## TiN (titanium mononitride) (Fm-3m, No. 225), (100) cleavage through a layer of substitutional Fe on Ti sites, 2.79 Fe per nm² or 1 per 4 primitive cells of the plane, neutral cell, cut between atomic planes 2.12 Å apart, with Ti and N outermost on both sides, with Fe in the crystal before cleaving
DFT (r2SCAN) results
partial charge on iron from Bader analysis: 1.25 e
shortest Fe-N interatomic distance: 2.147 angstrom
μ(Fe): 3.37 μB
dilation normal to the plane of the sheet: 0.03 angstrom

## HfN (hafnium mononitride) (Fm-3m, No. 225), iron on the hafnium site
DFT (r2SCAN) results
partial charge on iron from Bader analysis: 0.99 e
μ(Fe): 3.06 μB
V_rel: -2.3 Å³
shortest Fe-N interatomic distance: 2.30 angstrom